According to r2SCAN, an iron atom occupying a manganese lattice site in a sheet of Mn2NiO8 (1 of 6 replaced) has a lattice constant a of 4.906 Å, a height between the outermost atoms of 6.529 Å, a mean distance from the doped site to its 4 nearest neighbours of 1.620 Å and a change in area per atom of -1.395 %.
At the HSE06 level, the (11-20) surface of Ca2Au2PSb (space group P3m1) (8.9 Å film) shows an electron affinity of 2.97 eV.